First-principles data

[DFT-r2SCAN] Nb6CN2 (No. 164), (0001) biaxial strain, ε_∥ = -3%, ε_⊥ = 0: mean nearest-neighbor separation = 2.146 Å, minimum distance from N to its nearest neighbors = 2.140 Å, maximum first-shell bond length around nitrogen = 2.145 Å
[DFT-PBEsol] RbKPtI6 (F-43m), +1.5% uniaxial strain along [111], other dimensions held: mean nearest-neighbor separation = 2.949 Å, minimum distance from K to its nearest neighbors = 3.927 Å, maximum first-shell bond length around potassium = 3.980 Å
[DFT-PBE] YLuAl2O6 (yttrium lutetium aluminum oxide) (No. 164), (0001) biaxial strain, ε_∥ = +1.6%, ε_⊥ = 0: mean nearest-neighbor separation = 1.956 Å, minimum distance from Lu to its nearest neighbors = 2.248 Å, maximum first-shell bond length around lutetium = 2.248 Å
[DFT-PBE] Mn2PBr (Cm), on the lattice of Mn2PCl: mean nearest-neighbor separation = 2.367 Å, mean distance d_avg of the 3 nearest atoms from the Br site = 2.585 Å
[DFT-PBEsol] Mg2Cu2SiGeO8 (No. 44), (100) biaxial strain, ε_∥ = +3.6%, ε_⊥ = 0: mean nearest-neighbor separation = 1.839 Å, minimum distance from Si to its nearest neighbors = 1.688 Å, maximum first-shell bond length around silicon = 1.701 Å
[DFT-PBEsol] GeCO4 (P2), on the lattice of SiCO4: mean nearest-neighbor separation = 1.473 Å, mean distance d_avg of the 4 nearest atoms from the Ge site = 1.741 Å
[PBE+D3(BJ)] NaGaSeTe (No. 160), in the InGaSeTe lattice: mean nearest-neighbor separation = 2.751 Å, mean distance d_avg of the 4 nearest atoms from the Na site = 2.977 Å
[DFT-PBEsol] CaAu2Cd intermetallic (No. 225), in the CaPd2Cd lattice: mean nearest-neighbor separation = 2.878 Å, mean distance d_avg of the 8 nearest atoms from the Au site = 2.878 Å